DFT results

[DFT-r2SCAN] HZO (HfZrO4) (Pc), F_O–Y_Hf center, ferroelectric orthorhombic phase with alternating (001) planes of Hf and Zr, q = -2, at the O site neighboring 2 Zr at 2.04–2.16 Å and 1 Hf at 2.13 Å (remark: such values missed their lab check, which had only other elements): initial-state Zr 3d binding-energy shift from the perfect crystal (one atom 2.7 Å from the defect's centre) = -0.15 eV, initial-state Zr 3d binding-energy shift from the perfect crystal (one atom 2.9 Å from the defect's centre) = -1.00 eV, initial-state Zr 3d binding-energy shift from the perfect crystal (one atom 4.3 Å from the defect's centre) = -0.49 eV, initial-state Hf 4f binding-energy shift from the perfect crystal (one atom 5.3 Å from the defect's centre) = -0.66 eV, initial-state Zr 3d binding-energy shift from the perfect crystal (one atom 5.7 Å from the defect's centre) = -0.60 eV